Simulation summary

With SevenNet-0 (machine-learned potential), we obtain for Zr2CoSi2 in No. 12 (-0.75% uniaxial strain parallel to [001]) an elastic strain energy of 0.391 meV atom⁻¹ and an applied uniaxial stress (σ > 0 for tension) of -1.046 GPa.
With r2SCAN+rVV10, we obtain for BTe in No. 42 (under +2.25% shear between [010] and [100]) an elastic strain energy of 0.519 meV atom⁻¹ and a shear component of the stress tensor of 0.339 GPa.
Calculations on NiAg4Al5 in No. 156 (-3% isotropic strain within the (0001) plane) with EAM (force field) (remark: doubtful: it relaxed to a cell whose proportions differ from the given one's by over 8%) yield an elastic strain energy of 20.00 meV atom⁻¹ and a mean biaxial stress (tension positive) of -6.931 GPa.
Calculations on AlAgF6 in R-3 (-2% uniaxial strain along [0001]) with PBEsol yield an elastic strain energy of 1.070 meV atom⁻¹ and an applied uniaxial stress (σ > 0 for tension) of -1.187 GPa.
With MACE-MPA-0 (machine-learned potential), we obtain for O'3-NaNiO2 in C2/m (-1.5% biaxial strain in the (001) plane) an elastic strain energy of 4.848 meV atom⁻¹ and a mean biaxial stress (tension positive) of -5.169 GPa.
With SG4, we obtain for Ca2Au5Al2 in No. 123 (+0.5% isotropic strain within the (100) plane) an elastic strain energy of 0.301 meV atom⁻¹ and a mean biaxial stress (tension positive) of 0.410 GPa.
With r2SCAN+D3(BJ), we obtain for γ-indium(II) selenide (-2.4% isotropic strain within the (10-10) plane) an elastic strain energy of 6.269 meV atom⁻¹ and a mean biaxial stress (tension positive) of -1.459 GPa.
Calculations on NbMo3Se7Te in No. 156 (+1% isotropic strain within the (0001) plane) with GFN1-xTB (tight binding) yield an elastic strain energy of 1.616 meV atom⁻¹ and a mean biaxial stress (tension positive) of 1.314 GPa.
With PET-MAD-S 1.6+D3(BJ) (machine-learned potential), we obtain for Sc2GaF9 in P-3m1 (-3.6% uniaxial strain along [0001]) an elastic strain energy of 3.815 meV atom⁻¹ and an applied uniaxial stress (σ > 0 for tension) of -2.150 GPa.
With PET-OMAD-S (machine-learned potential), we obtain for YLuH2O2S2 in Pm (+1.2% biaxial strain in the (001) plane) an elastic strain energy of 1.526 meV atom⁻¹ and a mean biaxial stress (tension positive) of 1.329 GPa.
With r2SCAN+D3(BJ), we obtain for CdClI in No. 11 (+3.6% uniaxial strain parallel to [001]) an elastic strain energy of 4.473 meV atom⁻¹ and an applied uniaxial stress (σ > 0 for tension) of 1.324 GPa.
Calculations on Ba3NiRu2Ir3As6 in No. 22 (-1.2% isotropic strain within the (100) plane) with MACE-MPA-0 (machine-learned potential) yield an elastic strain energy of 2.696 meV atom⁻¹ and a mean biaxial stress (tension positive) of -1.656 GPa.
Calculations on Zr2Zn3Al3 in Pmmm (-1.5% biaxial strain in the (100) plane) with PET-MAD-S 1.6 (machine-learned potential) yield an elastic strain energy of 4.205 meV atom⁻¹ and a mean biaxial stress (tension positive) of -2.741 GPa.
Calculations on MgHf4N5 in I4/m (+1.5% uniaxial strain along [001], other dimensions held) with r2SCAN (remark: doubtful) yield an elastic strain energy of 4.187 meV atom⁻¹.
With PBEsol, we obtain for rubidium orthosilicate in No. 2 (-3% uniaxial strain parallel to [100]) an elastic strain energy of 2.330 meV atom⁻¹ and an applied uniaxial stress (σ > 0 for tension) of -1.066 GPa.
With PET-MAD-S 1.6 (machine-learned potential), we obtain for Ti2Sn in P63/mmc (-3% uniaxial strain along [11-20]) an elastic strain energy of 8.372 meV atom⁻¹ and an applied uniaxial stress (σ > 0 for tension) of -4.681 GPa.
Calculations on delafossite copper(I) aluminate in No. 166 (+1% uniaxial strain parallel to [1-100]) with r2SCAN yield an elastic strain energy of 0.805 meV atom⁻¹ and an applied uniaxial stress (σ > 0 for tension) of 2.882 GPa.
With LDA, we obtain for hexagonal close-packed aluminium (-1.6% uniaxial strain parallel to [0001]) (remark: doubtful: the k-mesh, or the interpolation on it, may be too coarse) an elastic strain energy of 2.505 meV atom⁻¹ and an applied uniaxial stress (σ > 0 for tension) of -3.036 GPa.
With Stillinger-Weber (force field), we obtain for Cd3Zn2Se2Te3 in No. 160 (under +2.25% shear between [1-100] and [0001]) an elastic strain energy of 1.020 meV atom⁻¹ and a shear component of the stress tensor of 0.496 GPa.
With r2SCAN, we obtain for Co3CuAl4 in No. 123 (+2.4% strain along the [100] axis, no transverse cell relaxation) (remark: doubtful) an elastic strain energy of 6.026 meV atom⁻¹.
With vdW-DF, we obtain for kesterite Cu2ZnGeTe4 (+0.5% uniaxial strain parallel to [001]) an elastic strain energy of 0.075 meV atom⁻¹ and an applied uniaxial stress (σ > 0 for tension) of 0.156 GPa.
Calculations on Co3Al4 in No. 139 (+1.5% biaxial strain parallel to (001), zero out-of-plane strain) with SevenNet-0 (machine-learned potential) yield an elastic strain energy of 4.183 meV atom⁻¹ and a mean biaxial stress (tension positive) of 3.542 GPa.
With PET-OMAD-S (machine-learned potential), we obtain for InGa2P2Sb in No. 44 (+1.5% isotropic strain within the (010) plane) an elastic strain energy of 3.801 meV atom⁻¹ and a mean biaxial stress (tension positive) of 1.683 GPa.
With MACE-MPA-0 (machine-learned potential), we obtain for In5AlP5Sb in No. 25 (+2% strain along the [100] axis, no transverse cell relaxation) an elastic strain energy of 3.512 meV atom⁻¹ and an applied uniaxial stress (σ > 0 for tension) of 2.064 GPa.
Calculations on CeNF in No. 166 (under +5.4% shear between [1-100] and [0001]) with r2SCAN yield an elastic strain energy of 9.298 meV atom⁻¹ and a shear component of the stress tensor of 3.812 GPa.
With EAM (force field), we obtain for Mo2WPt6Cu3 in No. 65 (+2% biaxial strain parallel to (001), zero out-of-plane strain) an elastic strain energy of 14.26 meV atom⁻¹ and a mean biaxial stress (tension positive) of 7.456 GPa.
With PET-OMat-S (machine-learned potential), we obtain for NiRu3Co2 in No. 38 (+3% isotropic strain within the (100) plane) an elastic strain energy of 28.12 meV atom⁻¹ and a mean biaxial stress (tension positive) of 11.53 GPa.
Calculations on chromium(VI) fluoride in No. 148 (+1.5% biaxial strain parallel to (11-20), zero out-of-plane strain) with rev-vdW-DF2 yield an elastic strain energy of -0.753 meV atom⁻¹ and a mean biaxial stress (tension positive) of 0.430 GPa.
With PET-OMAD-S (machine-learned potential), we obtain for B2 PdAl in Pm-3m (-0.8% biaxial strain in the (001) plane) an elastic strain energy of 0.653 meV atom⁻¹ and a mean biaxial stress (tension positive) of -0.969 GPa.
With PET-OMat-S (machine-learned potential), we obtain for PbHfS3 in No. 161 (-2.4% biaxial strain parallel to (0001), zero out-of-plane strain) an elastic strain energy of 16.66 meV atom⁻¹ and a mean biaxial stress (tension positive) of -4.844 GPa.
With PET-OMat-S+D3(BJ) (machine-learned potential), we obtain for C5FeO5 in No. 15 (+1% isotropic strain within the (001) plane) an elastic strain energy of 0.135 meV atom⁻¹ and a mean biaxial stress (tension positive) of 0.133 GPa.
With PET-MAD-S 1.6 (machine-learned potential), we obtain for PaRu2In in No. 225 (+1.6% isotropic strain within the (001) plane) an elastic strain energy of 5.702 meV atom⁻¹ and a mean biaxial stress (tension positive) of 3.176 GPa.